Q: What does DD-RSH-CAM with spin-orbit coupling give for Bi1 Te3 Y1 (space group P2₁/m, #11)?
A: The offset of the lowest direct gap above the band gap calculated with DD-RSH-CAM is 0.25 eV.

Task: estimate the DD-RSH-CAM with spin-orbit coupling result for Ag3 As1 Se4 (space group Pmn2₁, #31).
Answer: offset of the lowest direct gap above the band gap calculated with DD-RSH-CAM 0.02 eV

Task: estimate the DD-RSH-CAM with spin-orbit coupling result for As1 S1 Sc1 (space group Pnma, #62).
Answer: offset of the lowest direct gap above the band gap calculated with DD-RSH-CAM 0.26 eV

Q: What does DD-RSH-CAM with spin-orbit coupling give for Ge1 Na3 Te3 (space group P2₁/c, #14)?
A: The offset of the lowest direct gap above the band gap calculated with DD-RSH-CAM is 0.00 eV.